First-principles data

HSE06 hybrid DFT predicts that LiLaGe2 in Pnma has a mean density of states in a window of roughly ±0.4 eV centred on E_F of 0.213 states/eV per atom.

DFT (PBEsol) predicts that Ge_{Cu} in L12-ordered Au3Cu (1 in 8) has a mean density of states in a window of roughly ±0.4 eV centred on E_F of 0.323 states/eV per atom.

HSE06 hybrid DFT predicts that Ge_{In} (site 4 of 4) in In4Au3SnBi in P3m1 (1 in 16) has a mean density of states in a window of roughly ±0.4 eV centred on E_F of 0.306 states/eV per atom.

HISS predicts that Mg_{Ti} (11-fold site) in Ti6GeSi2 in P31m (1 in 18) has a mean density of states in a window of roughly ±0.4 eV centred on E_F of 0.417 states/eV per atom.

vdW-DF3-opt1 gives Hf_{Co} in CoSn2 in I4/mcm (1 in 8) a mean density of states in a window of roughly ±0.4 eV centred on E_F of 0.616 states/eV per atom.

r2SCAN meta-GGA gives a neutral F interstitial in Rb2KPdF6 in I4/m (30-atom cell) a mean density of states in a window of roughly ±0.4 eV centred on E_F of 0.356 states/eV per atom.

r2SCAN+rVV10 predicts that CrFeNi6 in P4/mmm has a mean density of states in a window of roughly ±0.4 eV centred on E_F of 0.849 states/eV per atom, a spin polarisation in the vicinity of the Fermi level of 13.35 % and a highest spin moment of any atom of 3.198 Bohr magnetons.

HSE06 hybrid DFT predicts that Al_{Zn} in ZnInSn in F-43m (1 in 8) has a mean density of states in a window of roughly ±0.4 eV centred on E_F of 0.412 states/eV per atom.

rev-vdW-DF2 predicts that neutral Se_{Pt} in SnPtSe4 in P-3m1 (24-atom cell) has a mean density of states in a window of roughly ±0.4 eV centred on E_F of 0.251 states/eV per atom.

DFT (PBEsol) gives Ir_{Co} in Heusler TaCo2Al (1 in 16) a mean density of states in a window of roughly ±0.4 eV centred on E_F of 0.596 states/eV per atom, a spin polarisation in the vicinity of the Fermi level of -11.89 %, a total magnetization of the cell of 14.62 Bohr magnetons and a highest spin moment of any atom of 1.039 Bohr magnetons.

r2SCAN meta-GGA predicts that Hf2Zr2N3 in P-1 has a mean density of states in a window of roughly ±0.4 eV centred on E_F of 0.360 states/eV per atom.

DFT (PBEsol) predicts that Sn_{Al} in CoAlF6 in R-3 (1 in 4) has a mean density of states in a window of roughly ±0.4 eV centred on E_F of 0.456 states/eV per atom, a spin polarisation in the vicinity of the Fermi level of -99.88 %, a total magnetization of the cell of 15 Bohr magnetons and a highest spin moment of any atom of 3.070 Bohr magnetons.

v2-sregTM gives neutral V_{Ti} (next to 8 Al and 4 Ti) in Ti5TaAl6 in Cmmm (36-atom cell) a mean density of states in a window of roughly ±0.4 eV centred on E_F of 0.788 states/eV per atom.

r2SCAN meta-GGA gives Bi_{Ge} (next to 10 Mo) in Mo5Ge3 in C2/c (1 in 12) a mean density of states in a window of roughly ±0.4 eV centred on E_F of 0.686 states/eV per atom.

DFT (PBEsol) predicts that Nb substituting for Ti in TiIrRhIn in I-4m2 (1 in 8) has a mean density of states in a window of roughly ±0.4 eV centred on E_F of 0.389 states/eV per atom.

r2SCAN+SOC predicts that Sr_{Ba} (6-fold site) in Ba8AuN2 in C2/m (4.17% Sr) has a mean density of states in a window of roughly ±0.4 eV centred on E_F of 0.828 states/eV per atom.